First-principles data

DD-r²SCAN predicts that a Fe interstitial in quartz (SiO2) in P3221 (net spin 3 μB at charge -1 and 2 μB at charge -2, in a metastable form at charge -2) (remark: one vibration describes it poorly; such values missed their lab check) has a Huang–Rhys factor in charge state -1, starting from the geometry of charge state -2 of 39, an effective phonon energy at charge -1, -1/-2 configuration coordinate of 32 meV, an effective phonon energy at charge -2, -1/-2 configuration coordinate of 30 meV and a full width at half maximum of the emission band at 0 K for hole capture at charge -2 of 0.50 eV.